Computed values

initially bare Al(111), then modified (added F: 7.3 per nm²), recoil ejection of AlF from the surface, kick along the outward normal to the group AlF as a whole with ligands that it shared with its neighbours, which has 7 Al-Al and 1 F-Al bonds to the surface and whose Al lies 4.69 Å below the highest atom, 0.83 nm² cell at 0 K, one trajectory after a recoil of 5.364 eV
functional: r2SCAN molecular dynamics
Δz of AlF at 12.7 fs: 0.59 Å
Δz of AlF at 23.1 fs: 1.02 Å
Δz of AlF at 37.01 fs: 1.53 Å
Δz of AlF at 53.89 fs: 2.05 Å
Δz of AlF at 74.13 fs: 2.56 Å
Δz of AlF at 97.78 fs: 3.05 Å